First-principles data

1. Y<sub>2</sub>Rh<sub>9</sub>B<sub>6</sub> (space group #191): r²SCAN unscreened plasma energy of free electrons 3.59 eV, least unscreened plasma energy over polarisations 3.42 eV, lowest plasmon 16.74 eV, sunlight absorbed by an opaque piece 49 %, daylight through a 10 nm film 30 %, width of hyperbolic range 0.00 eV
2. ScMgHfFe (space group P4mm): r²SCAN unscreened plasma energy of free electrons 3.14 eV, least unscreened plasma energy over polarisations 2.44 eV, lowest plasmon 13.51 eV, sunlight absorbed by an opaque piece 44 %, daylight through a 10 nm film 23 %, width of hyperbolic range 0.00 eV
3. Sc<sub>6</sub>Ge<sub>2</sub>AsTe<sub>3</sub> (space group #12): r²SCAN unscreened plasma energy of free electrons 2.92 eV, least unscreened plasma energy over polarisations 2.55 eV, lowest plasmon 16.57 eV, interband onset 0.59 eV, sunlight absorbed by an opaque piece 59 %, daylight through a 10 nm film 37 %
4. TiCuSb (space group #139): r²SCAN unscreened plasma energy of free electrons 3.42 eV, least unscreened plasma energy over polarisations 2.36 eV, lowest plasmon 16.33 eV, sunlight absorbed by an opaque piece 49 %, daylight through a 10 nm film 29 %, width of hyperbolic range 0.00 eV